crystal & symmetry & theory & remark & energy relative to the P-43m phase [meV per atom] \\
\hline
cubic gold tin antimonide AuSnSb & No. 216 & PBEsol+D3(BJ) & doubtful: it includes the strain energy of another functional's geometry & 4.24 \\